| Compound | Space group | System | Method | Result |
|---|---|---|---|---|
| V4GaAlN2 | P-6m2 | (0001) surface | DFT-r2SCAN | surface energy γ 2.5 J m⁻² |
| wollastonite (calcium metasilicate) | P-1, No. 2 | - | DFT-r2SCAN | depth of the hole polaron level 2.56 eV; self-trapping energy of the hole polaron 1.133 eV |